DFT results

Formula; Space group; System; Method; Remark; Surface energy [J/m2]
Ga8Ge2O15; #12; (021) surface; r2SCAN; perhaps lowered by a distortion; 0.62
MgPtO3; P21/c; (112) surface; r2SCAN; -; 1.86
BaIrSi3; #107; (001) surface; r2SCAN; -; 1.08
rhombohedral LaFeO3; -; (12-32) surface; r2SCAN; -; 1.17
RuP4; #15; (001) surface; r2SCAN; may be polar; 1.20
MgBeH4; #141; (321) surface; r2SCAN+rVV10; -; 0.64
TiGeCl6; #146; (11-26) surface; r2SCAN+rVV10; -; 0.22
FeNiPt; #44; (011) surface; r2SCAN; -; 2.12
Cu7Ag; #47; (014) surface; r2SCAN; -; 1.45
Ca3Al2Sb4; #58; (010) surface; r2SCAN; -; 0.64
Te3Se3; #146; (3-1-21) surface; r2SCAN+rVV10; -; 0.29
ScZr2N3; I4/mmm; (110) surface; r2SCAN; -; 1.56
ordered Co2Sn3Te1.5S1.5; #148; (10-11) surface, spin-paired calculation; r2SCAN; may be polar; 0.70
Pb3Bi2Te6; Fddd; (123) surface; r2SCAN+rVV10; -; 0.38
ReRuOs; #63; (001) surface; r2SCAN; -; 2.85
Sc6N5; #12; (131) surface; r2SCAN; -; 1.37
ordered Ge0.75Si0.25O2; #71; (011) surface; r2SCAN; -; 1.20
TaNbGeSi3; P4mm; (110) surface; r2SCAN; -; 1.99
CuBe2GaTe4; I-4; (102) surface; r2SCAN+rVV10; -; 0.55
Ta3Ge; #86; (110) surface; r2SCAN; -; 2.07
C11b ReSi2; -; (110) surface; r2SCAN; -; 0.34
CaNi2Si2; #139; (102) surface, spin-paired calculation; r2SCAN; -; 1.42
CsLaCd2Te2S2; #166; (0001) surface; r2SCAN+rVV10; -; 0.43
MnFeGe2; #4; (110) surface; r2SCAN; -; 0.95